Simulation summary

DFT (r2SCAN) predicts that La3TaO7 (P-1) has an RMS atomic displacement (La, a axis, 298 K) of 0.069 Å, a La rms displacement from equilibrium along b, ⟨u_b²⟩^(1/2), at 298 K of 0.073 Å, an rms thermal displacement of La atoms parallel to c at 298 K of 0.067 Å, an RMS atomic displacement (Ta, a axis, 298 K) of 0.057 Å, a Ta rms displacement from equilibrium along b, ⟨u_b²⟩^(1/2), at 298 K of 0.063 Å and an rms thermal displacement of Ta atoms parallel to c at 298 K of 0.066 Å.
DFT (r2SCAN) gives InScZnS4 (Imma, No. 74) an RMS atomic displacement (In, a axis, 298 K) of 0.106 Å, an In rms displacement from equilibrium along b, ⟨u_b²⟩^(1/2), at 298 K of 0.091 Å, an rms thermal displacement of In atoms parallel to c at 298 K of 0.107 Å, an RMS atomic displacement (S, a axis, 298 K) of 0.090 Å, a S rms displacement from equilibrium along b, ⟨u_b²⟩^(1/2), at 298 K of 0.090 Å and an rms thermal displacement of S atoms parallel to c at 298 K of 0.092 Å.
DFT (r2SCAN) predicts that D019 Co3Pt (P63/mmc) has an rms thermal displacement of Co atoms parallel to c at 298 K of 0.063 Å, a root mean square atomic displacement (Co, ⊥ c, 298 K) of 0.066 Å, an rms thermal displacement of Pt atoms parallel to c at 298 K of 0.064 Å and a root mean square atomic displacement (Pt, ⊥ c, 298 K) of 0.058 Å.
DFT (r2SCAN) gives TaTi5C6 (C2/m, No. 12) an RMS atomic displacement (C, a axis, 298 K) of 0.056 Å, a C rms displacement from equilibrium along b, ⟨u_b²⟩^(1/2), at 298 K of 0.056 Å and an rms thermal displacement of C atoms parallel to c at 298 K of 0.056 Å.
DFT (r2SCAN) predicts that NdPt5 (P6/mmm) has an rms thermal displacement of Nd atoms parallel to c at 298 K of 0.143 Å, a root mean square atomic displacement (Nd, ⊥ c, 298 K) of 0.087 Å, an rms thermal displacement of Pt atoms parallel to c at 298 K of 0.063 Å and a root mean square atomic displacement (Pt, ⊥ c, 298 K) of 0.085 Å.
DFT (r2SCAN) predicts that Cs3AuSi4 (Pmmn) has an RMS atomic displacement (Cs, a axis, 298 K) of 0.183 Å, a Cs rms displacement from equilibrium along b, ⟨u_b²⟩^(1/2), at 298 K of 0.207 Å, an rms thermal displacement of Cs atoms parallel to c at 298 K of 0.173 Å, an RMS atomic displacement (Au, a axis, 298 K) of 0.144 Å, an Au rms displacement from equilibrium along b, ⟨u_b²⟩^(1/2), at 298 K of 0.144 Å and an rms thermal displacement of Au atoms parallel to c at 298 K of 0.099 Å.
r²SCAN+U gives V2O3 (P-1, No. 2) an RMS atomic displacement (V, a axis, 298 K) of 0.064 Å, a V rms displacement from equilibrium along b, ⟨u_b²⟩^(1/2), at 298 K of 0.061 Å, an rms thermal displacement of V atoms parallel to c at 298 K of 0.061 Å, an RMS atomic displacement (O, a axis, 298 K) of 0.070 Å, an O rms displacement from equilibrium along b, ⟨u_b²⟩^(1/2), at 298 K of 0.070 Å and an rms thermal displacement of O atoms parallel to c at 298 K of 0.075 Å.
DFT (r2SCAN) predicts that K2Se2O7 (C2/c, No. 15) has an RMS atomic displacement (O, a axis, 298 K) of 0.163 Å, an O rms displacement from equilibrium along b, ⟨u_b²⟩^(1/2), at 298 K of 0.166 Å and an rms thermal displacement of O atoms parallel to c at 298 K of 0.168 Å.
DFT (r2SCAN) predicts that Sn7TiO16 (Immm, No. 71) has an RMS atomic displacement (Ti, a axis, 298 K) of 0.065 Å, a Ti rms displacement from equilibrium along b, ⟨u_b²⟩^(1/2), at 298 K of 0.071 Å, an rms thermal displacement of Ti atoms parallel to c at 298 K of 0.056 Å, an RMS atomic displacement (Sn, a axis, 298 K) of 0.057 Å, a Sn rms displacement from equilibrium along b, ⟨u_b²⟩^(1/2), at 298 K of 0.058 Å and an rms thermal displacement of Sn atoms parallel to c at 298 K of 0.048 Å.
r²SCAN+rVV10 gives MgCsSb (P4/nmm, No. 129) an rms thermal displacement of Cs atoms parallel to c at 298 K of 0.144 Å, a root mean square atomic displacement (Cs, ⊥ c, 298 K) of 0.145 Å, an rms thermal displacement of Mg atoms parallel to c at 298 K of 0.131 Å, a root mean square atomic displacement (Mg, ⊥ c, 298 K) of 0.116 Å, an rms thermal displacement of Sb atoms parallel to c at 298 K of 0.123 Å and a root mean square atomic displacement (Sb, ⊥ c, 298 K) of 0.107 Å.
DFT (r2SCAN) gives Tl2Na2B10O17 (C2/c, No. 15) an RMS atomic displacement (B, a axis, 298 K) of 0.122 Å, a B rms displacement from equilibrium along b, ⟨u_b²⟩^(1/2), at 298 K of 0.091 Å, an rms thermal displacement of B atoms parallel to c at 298 K of 0.094 Å, an RMS atomic displacement (O, a axis, 298 K) of 0.147 Å, an O rms displacement from equilibrium along b, ⟨u_b²⟩^(1/2), at 298 K of 0.108 Å and an rms thermal displacement of O atoms parallel to c at 298 K of 0.112 Å.
r²SCAN+U gives ScWMoO6 (P-31c) an rms thermal displacement of Sc atoms parallel to c at 298 K of 0.091 Å, a root mean square atomic displacement (Sc, ⊥ c, 298 K) of 0.061 Å, an rms thermal displacement of W atoms parallel to c at 298 K of 0.061 Å, a root mean square atomic displacement (W, ⊥ c, 298 K) of 0.051 Å, an rms thermal displacement of Mo atoms parallel to c at 298 K of 0.054 Å and a root mean square atomic displacement (Mo, ⊥ c, 298 K) of 0.055 Å.
DFT (r2SCAN) gives CuGeAsSe (R3m) an rms thermal displacement of Cu atoms parallel to c at 298 K of 0.111 Å, a root mean square atomic displacement (Cu, ⊥ c, 298 K) of 0.122 Å, an rms thermal displacement of Ge atoms parallel to c at 298 K of 0.092 Å, a root mean square atomic displacement (Ge, ⊥ c, 298 K) of 0.091 Å, an rms thermal displacement of As atoms parallel to c at 298 K of 0.089 Å and a root mean square atomic displacement (As, ⊥ c, 298 K) of 0.091 Å.
DFT (r2SCAN) gives cotunnite-type SrH2 an RMS atomic displacement (Sr, a axis, 298 K) of 0.097 Å, a Sr rms displacement from equilibrium along b, ⟨u_b²⟩^(1/2), at 298 K of 0.095 Å, an rms thermal displacement of Sr atoms parallel to c at 298 K of 0.097 Å, an RMS atomic displacement (H, a axis, 298 K) of 0.168 Å, a H rms displacement from equilibrium along b, ⟨u_b²⟩^(1/2), at 298 K of 0.167 Å and an rms thermal displacement of H atoms parallel to c at 298 K of 0.165 Å.
DFT (r2SCAN) predicts that GaCa2GeN (P2_1/m, No. 11) has an RMS atomic displacement (Ca, a axis, 298 K) of 0.093 Å, a Ca rms displacement from equilibrium along b, ⟨u_b²⟩^(1/2), at 298 K of 0.098 Å, an rms thermal displacement of Ca atoms parallel to c at 298 K of 0.092 Å, an RMS atomic displacement (Ga, a axis, 298 K) of 0.081 Å, a Ga rms displacement from equilibrium along b, ⟨u_b²⟩^(1/2), at 298 K of 0.083 Å and an rms thermal displacement of Ga atoms parallel to c at 298 K of 0.108 Å.
DFT (r2SCAN) gives Al2CO (P-4m2, No. 115) an rms thermal displacement of Al atoms parallel to c at 298 K of 0.068 Å, a root mean square atomic displacement (Al, ⊥ c, 298 K) of 0.062 Å, an rms thermal displacement of C atoms parallel to c at 298 K of 0.074 Å, a root mean square atomic displacement (C, ⊥ c, 298 K) of 0.061 Å, an rms thermal displacement of O atoms parallel to c at 298 K of 0.067 Å and a root mean square atomic displacement (O, ⊥ c, 298 K) of 0.068 Å.
r²SCAN+U gives CaMnTiP3O12 (Cc, No. 9) an RMS atomic displacement (O, a axis, 298 K) of 0.114 Å, an O rms displacement from equilibrium along b, ⟨u_b²⟩^(1/2), at 298 K of 0.116 Å and an rms thermal displacement of O atoms parallel to c at 298 K of 0.108 Å.
r²SCAN+rVV10 predicts that olivine-type SnCa2S4 has an RMS atomic displacement (S, a axis, 298 K) of 0.120 Å, a S rms displacement from equilibrium along b, ⟨u_b²⟩^(1/2), at 298 K of 0.120 Å and an rms thermal displacement of S atoms parallel to c at 298 K of 0.107 Å.
DFT (r2SCAN) predicts that SrLaZnRuO6 (Pc) has an RMS atomic displacement (Zn, a axis, 298 K) of 0.077 Å, a Zn rms displacement from equilibrium along b, ⟨u_b²⟩^(1/2), at 298 K of 0.076 Å, an rms thermal displacement of Zn atoms parallel to c at 298 K of 0.079 Å, an RMS atomic displacement (Ru, a axis, 298 K) of 0.059 Å, a Ru rms displacement from equilibrium along b, ⟨u_b²⟩^(1/2), at 298 K of 0.059 Å and an rms thermal displacement of Ru atoms parallel to c at 298 K of 0.062 Å.
DFT (r2SCAN) predicts that Al10PtBa3O20 (C2/m, No. 12) has an RMS atomic displacement (Ba, a axis, 298 K) of 0.083 Å, a Ba rms displacement from equilibrium along b, ⟨u_b²⟩^(1/2), at 298 K of 0.097 Å, an rms thermal displacement of Ba atoms parallel to c at 298 K of 0.100 Å, an RMS atomic displacement (Pt, a axis, 298 K) of 0.058 Å, a Pt rms displacement from equilibrium along b, ⟨u_b²⟩^(1/2), at 298 K of 0.051 Å and an rms thermal displacement of Pt atoms parallel to c at 298 K of 0.046 Å.
DFT (r2SCAN) predicts that KBrF4 (I4/mcm, No. 140) has an rms thermal displacement of K atoms parallel to c at 298 K of 0.156 Å, a root mean square atomic displacement (K, ⊥ c, 298 K) of 0.158 Å, an rms thermal displacement of Br atoms parallel to c at 298 K of 0.135 Å, a root mean square atomic displacement (Br, ⊥ c, 298 K) of 0.137 Å, an rms thermal displacement of F atoms parallel to c at 298 K of 0.173 Å and a root mean square atomic displacement (F, ⊥ c, 298 K) of 0.185 Å.
r²SCAN+U gives MnZr4P6O24 (R-3, No. 148) an rms thermal displacement of Mn atoms parallel to c at 298 K of 0.076 Å, a root mean square atomic displacement (Mn, ⊥ c, 298 K) of 0.127 Å, an rms thermal displacement of Zr atoms parallel to c at 298 K of 0.068 Å, a root mean square atomic displacement (Zr, ⊥ c, 298 K) of 0.070 Å, an rms thermal displacement of P atoms parallel to c at 298 K of 0.082 Å and a root mean square atomic displacement (P, ⊥ c, 298 K) of 0.071 Å.
DFT (r2SCAN) gives CaAl9ZrO18B (P6_3/m, No. 176) an rms thermal displacement of B atoms parallel to c at 298 K of 0.071 Å, a root mean square atomic displacement (B, ⊥ c, 298 K) of 0.055 Å, an rms thermal displacement of O atoms parallel to c at 298 K of 0.062 Å and a root mean square atomic displacement (O, ⊥ c, 298 K) of 0.063 Å.
DFT (r2SCAN) gives GaLi3Cs2O4 (Ibam, No. 72) an RMS atomic displacement (Ga, a axis, 298 K) of 0.076 Å, a Ga rms displacement from equilibrium along b, ⟨u_b²⟩^(1/2), at 298 K of 0.078 Å, an rms thermal displacement of Ga atoms parallel to c at 298 K of 0.100 Å, an RMS atomic displacement (O, a axis, 298 K) of 0.092 Å, an O rms displacement from equilibrium along b, ⟨u_b²⟩^(1/2), at 298 K of 0.094 Å and an rms thermal displacement of O atoms parallel to c at 298 K of 0.117 Å.
r²SCAN+rVV10 gives ZrSeS2 (P2_1/m, No. 11) an RMS atomic displacement (Zr, a axis, 298 K) of 0.085 Å, a Zr rms displacement from equilibrium along b, ⟨u_b²⟩^(1/2), at 298 K of 0.068 Å, an rms thermal displacement of Zr atoms parallel to c at 298 K of 0.089 Å, an RMS atomic displacement (Se, a axis, 298 K) of 0.080 Å, a Se rms displacement from equilibrium along b, ⟨u_b²⟩^(1/2), at 298 K of 0.083 Å and an rms thermal displacement of Se atoms parallel to c at 298 K of 0.086 Å.
r²SCAN+U predicts that Ba3NiO4 (R-3) has an rms thermal displacement of Ba atoms parallel to c at 298 K of 0.097 Å, a root mean square atomic displacement (Ba, ⊥ c, 298 K) of 0.093 Å, an rms thermal displacement of Ni atoms parallel to c at 298 K of 0.101 Å, a root mean square atomic displacement (Ni, ⊥ c, 298 K) of 0.087 Å, an rms thermal displacement of O atoms parallel to c at 298 K of 0.129 Å and a root mean square atomic displacement (O, ⊥ c, 298 K) of 0.102 Å.
DFT (r2SCAN) gives TaLi5O5 (C2/c, No. 15) an RMS atomic displacement (Li, a axis, 298 K) of 0.106 Å, a Li rms displacement from equilibrium along b, ⟨u_b²⟩^(1/2), at 298 K of 0.118 Å, an rms thermal displacement of Li atoms parallel to c at 298 K of 0.106 Å, an RMS atomic displacement (Ta, a axis, 298 K) of 0.064 Å, a Ta rms displacement from equilibrium along b, ⟨u_b²⟩^(1/2), at 298 K of 0.065 Å and an rms thermal displacement of Ta atoms parallel to c at 298 K of 0.064 Å.
DFT (r2SCAN) predicts that MgCuAs2O7 (P2_1/c, No. 14) has an RMS atomic displacement (Cu, a axis, 298 K) of 0.076 Å, a Cu rms displacement from equilibrium along b, ⟨u_b²⟩^(1/2), at 298 K of 0.070 Å, an rms thermal displacement of Cu atoms parallel to c at 298 K of 0.097 Å, an RMS atomic displacement (Mg, a axis, 298 K) of 0.079 Å, a Mg rms displacement from equilibrium along b, ⟨u_b²⟩^(1/2), at 298 K of 0.073 Å and an rms thermal displacement of Mg atoms parallel to c at 298 K of 0.089 Å.
r²SCAN+U predicts that CrCoNiO4 (P4_122, No. 91) has an rms thermal displacement of Ni atoms parallel to c at 298 K of 0.063 Å, a root mean square atomic displacement (Ni, ⊥ c, 298 K) of 0.064 Å, an rms thermal displacement of Co atoms parallel to c at 298 K of 0.061 Å, a root mean square atomic displacement (Co, ⊥ c, 298 K) of 0.071 Å, an rms thermal displacement of Cr atoms parallel to c at 298 K of 0.058 Å and a root mean square atomic displacement (Cr, ⊥ c, 298 K) of 0.061 Å.
DFT (r2SCAN) predicts that ordered ZnSn0.5Si0.5As2 (I-4, No. 82) has an rms thermal displacement of Zn atoms parallel to c at 298 K of 0.107 Å, a root mean square atomic displacement (Zn, ⊥ c, 298 K) of 0.107 Å, an rms thermal displacement of Sn atoms parallel to c at 298 K of 0.090 Å, a root mean square atomic displacement (Sn, ⊥ c, 298 K) of 0.092 Å, an rms thermal displacement of Si atoms parallel to c at 298 K of 0.085 Å and a root mean square atomic displacement (Si, ⊥ c, 298 K) of 0.088 Å.
r²SCAN+U gives IrMnSrO6 (P312, No. 149) an rms thermal displacement of Sr atoms parallel to c at 298 K of 0.075 Å, a root mean square atomic displacement (Sr, ⊥ c, 298 K) of 0.095 Å, an rms thermal displacement of Mn atoms parallel to c at 298 K of 0.080 Å, a root mean square atomic displacement (Mn, ⊥ c, 298 K) of 0.064 Å, an rms thermal displacement of Ir atoms parallel to c at 298 K of 0.076 Å and a root mean square atomic displacement (Ir, ⊥ c, 298 K) of 0.060 Å.
r²SCAN+rVV10 gives RbAlN4H8 (P4/n, No. 85) an rms thermal displacement of Rb atoms parallel to c at 298 K of 0.218 Å, a root mean square atomic displacement (Rb, ⊥ c, 298 K) of 0.145 Å, an rms thermal displacement of Al atoms parallel to c at 298 K of 0.123 Å, a root mean square atomic displacement (Al, ⊥ c, 298 K) of 0.115 Å, an rms thermal displacement of N atoms parallel to c at 298 K of 0.144 Å and a root mean square atomic displacement (N, ⊥ c, 298 K) of 0.154 Å.